First-principles data

substitutional Si on the W site in amorphous W64B20N16 (mean over sites) was studied in r2SCAN meta-GGA (remark: a learned potential made the glass), where its Bader charge of Si equals 0.42 e, its Bader volume of Si equals 11.6 Å³, its magnetic moment of Si equals 0 μB and its distance from Si to its nearest atom equals 2.16 Å.